First-principles data

Compound & Space group & Case & Functional & DD-RSH-CAM donor ionisation energy E_CBM − ED of the anion vacancy [eV] \\
\hline
B-Ta2O5 & C2/c & O vacancy & the study of a defect in DD-RSH-CAM (with r2SCAN's lattice and size correction) & 0.55 \\